ZrO2 in Pca21, C_O defect, on the 4a site with 3 Zr + 1 O neighbours at a mean 2.23 Å / DD-RSH-CAM (remark: a further charge may be stable) / highest stable charge: 4 e / lowest stable charge: -2 e
amorphous SiO2 with 4.1 OH per nm², reaction O-H* + MoF6 → O-MoF5* + HF at a full inhibitor layer of acetic acid (bound by AcOH + OH* → C2H3O2* + H2O; 3.4 per nm²), less one molecule per cell,, 1.45 nm² cell, gas at 10 Pa / transition-state theory on rev-vdW-DF2//r2SCAN+rVV10 (remark: not checked against measurements; one patch of a glass that a learned potential made; the slab has a lower form; with estimated vibrations) / log10 of the rate constant of the reaction from the adsorbed state in s⁻¹ (400 °C): 7.9
dissociation step *Mo(C2H5)Br3 → *MoBr3 + *C2H5 on the (110) facet of Mo / harmonic transition-state theory on optB88-vdW//rev-vdW-DF2 (remark: the same calculation in rev-vdW-DF2 missed its lab check on barriers; a lower path, on which other bonds change too, may exist; no saddle was found on the path; a reactant or product has no intact minimum; further bonds break past the saddle) / log10 of the forward rate constant in s⁻¹ (200 °C): 8.7 / log10 of the forward rate constant in s⁻¹ (300 °C): 9.6 / log10 of the forward rate constant in s⁻¹ (400 °C): 10.2
Mo2N in I41/amd, tungsten diffusing by the vacancy mechanism, on Mo's site, paired with a vacancy of Mo, rich limits set by the pure elements or spontaneous vacancies, ignoring other compounds / optB86b-vdW on r2SCAN geometries (remark: the same calculation in r2SCAN missed its lab check; the host's order may not be its lowest; the perfect host can distort, which makes this less sure; may not be converged with the cell's size; a lower path may be missing; diffusion in real samples may be far faster) / activation energy of diffusion with equilibrium vacancies (Mo-rich): 3.19 eV / activation energy of diffusion with equilibrium vacancies (N-rich): 2.94 eV
wurtzite-structure GaN with 16.7% of its cation sites occupied by In, (0001) film at +2% biaxial strain, one quasi-random Ga40In8N48 cell / r²SCAN (remark: not checked against measurements) / electromechanical coupling kt²: 3.5 %
gas-phase reaction Li(iPr-fmd) → Li + iPr-fmd, iPr-fmd: N,N'-diisopropylformamidinato / a collision-limit estimate on ωB97M(2)//PBE0-D3(BJ) (remark: not checked against measurements) / log10 of an upper bound on the high-pressure rate constant in s⁻¹ (200 °C): -24.6 / log10 of an upper bound on the high-pressure rate constant in s⁻¹ (300 °C): -17.3 / log10 of an upper bound on the high-pressure rate constant in s⁻¹ (400 °C): -12.2
acetic acid adsorbed on fluorinated monoclinic HfO2(001), with 7.6 bridging F per nm², coverage 0.95 per nm², intact / RPA@PBEsol//r2SCAN+rVV10 (remark: not checked against measurements; one of several forms of this termination; the surface is metastable, as it has a lower form) / adsorption energy (negative if bound): -1.49 eV
decomposition of surface-bound CH3NC(CH3)NC to surface-bound CH2NC(CH3)NC and hydrogen adatom on Ir(111) / rev-vdW-DF2 / C-H distance in the transition state (breaking bond): 1.47 Å / magnitude of the transition state's imaginary frequency (rigid slab): 737 cm-1 / net Bader charge on the adsorbate in the transition state: -0.40 e / zero-point correction to the forward barrier: -0.14 eV
gas-phase reaction AuMe3(py) → AuMe3 + pyridine, py: pyridine / ωB97M(2)//PBE0-D3(BJ) (remark: this method missed its lab check) / bond dissociation enthalpy at 298 K: 133.1 kJ/mol
hexagonal GaN, W_Ga defect, net spin 0 μB at charge +3 and 1 μB at charge +2 / r²SCAN (remark: this method missed its lab check) / transition level above valence band (+3/+2): 1.02 eV / transition level below conduction band (+3/+2): 1.34 eV
bare Mo(110) vs. methylated a-SiO2 as a SiOCH model (2.8 nm⁻² Si-CH3, 1.4 nm⁻² OH), initial uptake of tricarbonyl(cycloheptatriene)molybdenum with no inhibitor, precursor at 10 Pa / transition-state theory on r2SCAN+rVV10 (no better than guessing on published processes) (remark: this method missed its lab check on sticking probabilities; first steps on ideal surfaces, not a film's selectivity; one patch of a glass that a learned potential made; the limits are for a further step that takes 1 s or no time; the slab may have a lower form; this approach missed its lab check on selectivity; uptake on Mo(110) may be too high; uptake on SiOCH may be too low) / lower limit of log10 of the uptake rate on Mo(110) over that on SiOCH (150 °C): 7.0 / lower limit of log10 of the uptake rate on Mo(110) over that on SiOCH (250 °C): 7.0 / lower limit of log10 of the uptake rate on Mo(110) over that on SiOCH (350 °C): 6.9 / upper limit of log10 of the uptake rate on Mo(110) over that on SiOCH (150 °C): 12.7 / upper limit of log10 of the uptake rate on Mo(110) over that on SiOCH (250 °C): 13.9 / upper limit of log10 of the uptake rate on Mo(110) over that on SiOCH (350 °C): 13.4
wurtzite ZnO in P63mc, F_O–N_O, charge +1, spin 1/2, about Cs symmetry, nucleus: Zn with 1 N at 1.91 Å and 2 O at 1.92 Å, 1.91 Å from the atom with the most spin / DD-PBE0 on HSE06 geometries / quadrupole coupling eQVzz/h of ⁶⁷Zn: 45.5 MHz / net spin on the atom (in its Voronoi cell): 0.014 electrons
F⁻-induced Ge-Ge bond breaking in GeH2(OH)-GeH3 (a germanium cluster model) in water, 3 further explicit waters, etchant at 1 mol/L, a second alternative to the lowest path found, associative path / ωB97M-V/C-PCM//B3LYP-D4 (remark: this method missed its lab check; rough, as a constrained structure stands in for a saddle; ωB97M-V's barriers for Ge and SiGe are far above those from measured etch rates) / Gibbs energy barrier at 25 °C (largest rise from the reactants or any minimum reached first): 111.8 kJ/mol
gas-phase reaction SnMe3Cl → SnMe3 + Cl / a collision-limit estimate on ωB97M-V//PBE0-D3(BJ) (remark: not checked against measurements) / log10 of an upper bound on the high-pressure rate constant in s⁻¹ (200 °C): -29.2 / log10 of an upper bound on the high-pressure rate constant in s⁻¹ (300 °C): -21.2 / log10 of an upper bound on the high-pressure rate constant in s⁻¹ (400 °C): -15.5
SrTl in Pm-3m, r2SCAN structure / r2SCAN with spin–orbit coupling + Boltzmann transport with a constant mean free path (remark: the same calculation in r2SCAN missed its lab check) / apparent carrier density from the size of the mean Hall coefficient at 295 K: 42.8 ×10²² cm⁻³ / Hall mobility at 295 K per nm of mean free path: 0.0962 cm²/(V s)
β-Si3N4(0001) with 6.0 OH and 6.0 NH per nm², reaction O-H* + MoO2Cl2 → O-MoO2Cl* + HCl at a full inhibitor layer of bis(dimethylamino)dimethylsilane (bound by SiMe2(NMe2)2 + H* → SiC4H12N* + C2H7N; 2.0 per nm²), 1.50 nm² cell, gas at 10 Pa / transition-state theory on r2SCAN+rVV10 (remark: not checked against measurements; an unconfirmed saddle; the slab has a lower form; with estimated vibrations) / Arrhenius activation energy of the reaction from the adsorbed state (400 °C): 1.66 eV / log10 of the prefactor of the reaction from the adsorbed state in s⁻¹ (400 °C): 13.2 / log10 of the rate constant of the reaction from the adsorbed state in s⁻¹ (400 °C): 0.8 / log10 of the reverse rate constant in s⁻¹ (400 °C): 7.9 / log10 of the reaction probability per collision (400 °C): -12.9
ZnF2(110), reaction Zn(hfac)* + F* → Zn vacancy + ZnF(hfac)(g) at a top Zn atom (originally bonded to 5 F), 1.65 nm² cell / rev-vdW-DF2//r2SCAN+rVV10 (remark: not checked against measurements) / desorption energy of the etch product: 3.00 eV
the gas-phase reaction Bi(NMe2)3 + NH3 → Bi(NH2)(NMe2)2 + HNMe2 / ωB97M(2)//PBE0-D3(BJ) (remark: not checked against measurements) / reaction enthalpy at 298 K: 5.6 kJ/mol
Si-I, Mn_Si defect, charge 0, spin 3/2, about C3v symmetry, nucleus: Si with 4 Si at 2.33 to 2.36 Å, 3.85 Å from the atom with the most spin, mean of 3 alike / DD-PBE0 on HSE06 geometries (remark: may be spin-contaminated; the isotropic part lacks core polarization) / isotropic ²⁹Si hyperfine coupling a: -3.52 MHz / axial ²⁹Si hyperfine coupling b (A∥ = a + 2b): -0.29 MHz
an isolated pair of neutral Co and Cs atoms, lowest electronic state found, relative to the separate atoms / scalar-relativistic Hartree-Fock (remark: not checked against measurements) / interaction energy (0.3 Å apart): 9064.2 eV / interaction energy (0.35 Å apart): 6100.0 eV / interaction energy (0.4 Å apart): 4283.9 eV / interaction energy (0.45 Å apart): 3047.6 eV / interaction energy (0.5 Å apart): 2172.9 eV / interaction energy (0.6 Å apart): 1180.8 eV
the gas-phase dissociative electron attachment e⁻ + MoO(NH2)2 → Mo(NH2)2⁻ + O / ωB97M-V//ωB97X-D3(BJ) (remark: not checked against measurements; a ground state's spin is unsure) / thermochemical threshold energy at 0 K: 5.98 eV
gaseous Hf(NEt2)2, name: bis(diethylamido)hafnium / binary-encounter-Bethe (BEB) theory on Hartree-Fock orbitals with an ωB97M-V threshold (remark: not checked against measurements; Hartree-Fock's electronic state may differ from DFT's) / total electron-impact ionization cross section at 8 eV: 1.35 Å² / total electron-impact ionization cross section at 10 eV: 2.65 Å² / total electron-impact ionization cross section at 12 eV: 4.06 Å² / total electron-impact ionization cross section at 15 eV: 6.79 Å² / total electron-impact ionization cross section at 20 eV: 13.2 Å² / total electron-impact ionization cross section at 30 eV: 22.5 Å²
clean (110) facet of W, tetraisopropoxohafnium adsorbed on a full inhibitor layer of bis(dimethylamino)dimethylsilane (bound by SiMe2(NMe2)2 → SiC4H12N* + C2H6N*; 1.3 per nm²), less one molecule per cell,, 1.48 nm² cell / rev-vdW-DF2//r2SCAN+rVV10 (remark: not checked against measurements) / molecular adsorption energy (negative if bound): -2.41 eV
Si dangling bond (back-bonded to two Ge and one Si) near the HfO2/SiO2/Si0.75Ge0.25(001) interface with Si0.75Ge0.25 strained to Si, 0.6 Å into the Si0.75Ge0.25 from interface 4, the lower (001) face of Si0.75Ge0.25 against SiO2 / HSE06 (remark: one site in one model) / net spin moment (charge state 0): 1 μB / length of the Si atom's shortest bond, to Ge (charge state 0): 2.363 Å / intrinsic atomic orbital (IAO) charge of the Si atom (charge state 0): -0.01 e / largest Hirshfeld spin of one atom, on Si (charge state 0): 0.55 μB
N2H4 on the mixed nitrogen/titanium-terminated TiN (100) surface / detailed balance with unit sticking on r2SCAN+rVV10//rev-vdW-DF2 (remark: the same calculation in rev-vdW-DF2 missed its lab check on binding energies) / log10 of the desorption rate constant in s⁻¹ (200 °C): 5.2 / log10 of the desorption rate constant in s⁻¹ (300 °C): 7.2 / log10 of the desorption rate constant in s⁻¹ (400 °C): 8.6
4H-SiC in P63mc, Pd on C's site, 4H polytype, hexagonal (h) C site, charge +2, no free-carrier scattering, averaged over directions / r2SCAN + T-matrix and Boltzmann transport (remark: this method missed its lab check on dopants that give free carriers; the defect's scattering is probably a little low) / lattice thermal conductivity at 300 K (1e17 defects/cm³): 424 W/(m K) / lattice thermal conductivity at 300 K (1e18 defects/cm³): 402 W/(m K) / lattice thermal conductivity at 300 K (1e19 defects/cm³): 329 W/(m K) / lattice thermal conductivity at 300 K (1e20 defects/cm³): 156 W/(m K)
w-GaN:Sc with Sc at 33.3% of cation sites, located in every other (0001) cation plane, stress-free, Ga32Sc16N48 cell / r2SCAN+rVV10 / mean Bader charge of Sc: 1.88 e / mean Bader charge of Ga: 1.64 e / mean Bader charge of N: -1.72 e
amorphous oxide of In and Zn in the atomic ratio 1:2, Zn atom (bonded to 5 O; 2.15 Å from the defect) at an O vacancy (charge 0; the missing O was bonded to 2 In and 3 Zn; nearest metals Zn at 2.0 Å, In at 2.0 Å, Zn at 2.1 Å, In at 2.2 Å and Zn at 2.5 Å) / r²SCAN (remark: not checked against measurements; a learned potential made the glass; it may ionize in a larger cell; with the core hole its sign may differ) / initial-state Zn 1s binding-energy shift (relative to its element's mean in the defect-free film): 0.31 eV / initial-state Zn 1s binding-energy shift (relative to the same atom without the defect): 0.27 eV
a free-standing (110) film of 3 cation layers cut from non-polar orthorhombic (Pbcn) Hf0.5Zr0.5O2, indexed on a 5.0 × 5.7 × 5.2 Å cell, Hf and Zr in alternate planes, bare / r2SCAN+rVV10 (remark: not checked against measurements) / effective coordination number in cation layer 1 (counted from the surface, mean of both faces): 5.3 / effective coordination number in cation layer 2 (counted from the surface, mean of both faces): 5.9
Langmuir–Hinshelwood reaction of Ta(CH3)(NH)Cl2* with H* yielding Ta(NH)Cl2* and CH4* on N-terminated epsilon-TaN(10-11) / RPBE//rev-vdW-DF2 (remark: this method puts whole depositions too far uphill) / reaction energy (each species adsorbed separately): 0.22 eV
O_N–V_Al complex at the 180° domain wall parallel to (21-30) in wz-AlN, an IDB* with a kink every 2½ cells, whose step moves those kinks, charge -2, defect at (0.333, 0.667, 0) and (-0.333, 0.333, 0) of the non-polar parent's cell, one defect per 82 Å² of wall / r2SCAN+rVV10 (remark: not checked against measurements) / barrier for the same area of wall without the defect: 1.025 eV
Mo2/Al(111), lowest flat-lying form / r2SCAN+rVV10 / shortest Mo-Mo distance within the cluster: 2.17 Å / shortest distance to a surface Al atom: 2.50 Å / net Hirshfeld spin moment on the cluster: 0.2 μB / adhesion energy against the free cluster frozen in this shape (positive if bound): 4.53 eV